Calculated properties

When Rb2KTlI4 in No. 10 is calculated with LAK (remark: doubtful), the m_e* is 0.53 mₑ. When HfCuNiAl in No. 216 is calculated with DFT-PBEsol, the bulk modulus B_0 is 162 GPa. When RhPt2Al2 in No. 164 is calculated with AM05, the average volume per atom is 14.9 Å³ per atom. We ran DFT-PBEsol on Si2Te3S in No. 5 (remark: doubtful) and found that its mean electronic dielectric constant ε_∞ is 9.041 and its directionally averaged long-wavelength refractive index is 3.007. We ran DFT-r2SCAN on TlGeGaF6 in No. 143 (remark: doubtful) and found that its harmonic mean of the directional hole effective masses is 3.446 mₑ. We ran DFT-PBEsol on NaCu3O2 in No. 3 and found that its m_e* is 1.71 mₑ. When V3In in Pm-3n (on the lattice of Ta3In) is calculated with MS-PBEl, the mean density of states in a window of roughly ±0.2 eV centred on E_F is 1.220 states/eV per atom, the spin polarization near the Fermi level is -36.23 % and the maximum spin magnetic moment on a single atom is 0.618 μB. When wurtzite GaP in P63mc (+1.5% biaxial strain in the (11-20) plane, other dimensions held) is calculated with DFT-r2SCAN, the average nearest-neighbor distance is 2.376 Å, the minimum first-shell distance around P is 2.376 Å and the longest P bond length in the first coordination shell is 2.400 Å.